compound & space group & method & formation enthalpy [eV/atom] & experiment \\
\hline
orthorhombic CaNiO$_9$P$_2$V & #62 & r2SCAN+U & -2.60 & - \\
rhombohedral Al$_{15}$CuO$_{32}$Zn$_8$ & #166 & r2SCANh & -2.81 & - \\
LuMoO3 & Pnma & r2SCAN+U & -2.92 & - \\
orthorhombic CdMg$_2$Te$_3$ & #36 & DFT-r2SCAN & -0.89 & - \\
cubic Ir$_7$Tc & #225 & DFT-r2SCAN & -0.07 & - \\
monoclinic HgO$_{32}$Sn$_{15}$Ti$_8$ & #8 & r2SCANh & -2.17 & - \\
CrZr23N12 & Pmm2 & DFT-r2SCAN & -1.32 & - \\
rhombohedral Co$_4$Fe$_2$GaSi & #166 & DFT-r2SCAN & -0.35 & - \\
Zr7Mo16SiO64 & C2/m & rev-vdW-DF2 & -2.43 & - \\
galena (PbS) & #225 & HSE06+D3 & -0.60 & formation enthalpy = -24 kcal/mol (galena, 298 K) \\
orthorhombic GeIrSc & #62 & DFT-r2SCAN & -1.03 & - \\
tetragonal Hf$_5$MoSi$_4$ & #83 & DFT-r2SCAN & -0.83 & - \\
Cr9CoB6 & I4/m & DFT-PBEsol & -0.46 & - \\
Mo2B & Cmcm & DFT-r2SCAN & -0.33 & Mo2B (tetragonal, I4/mcm): formation enthalpy = -106.8 kJ/mol \\
tetragonal Ba$_{16}$O$_{32}$YZr$_7$ & #123 & DFT-r2SCAN & -3.32 & - \\
KPd2Sn & R-3m & DFT-r2SCAN & -0.39 & - \\